Q: What does rev-vdW-DF2 give for PF₃ adlayer on the Mo(110) surface (slab cell with a surface area of 1.12 nm²)?
A: The eΦ at an adsorbate coverage of 6.2 per nm² is 5.70 eV and the average QTAIM (Bader) charge per adsorbate at 6.2 nm⁻² is -0.33 e.

Q: What does PBEsol on rescaled r²SCAN geometries give for a freestanding 1.51-nm-diameter nanowire oriented along the [21̄1̄0] direction of Ru [No. 194] (36 atoms/cell) (remark: this method missed its lab check on elements' work functions)?
A: The electron work function is 4.85 eV.

Q: What does PBEsol on rescaled r²SCAN geometries give for an isolated 1.07 nm thick (100) slab of Cu [No. 225] (thickness of 6 atomic planes) (remark: this method missed its lab check on elements' work functions)?
A: The electron work function is 4.63 eV.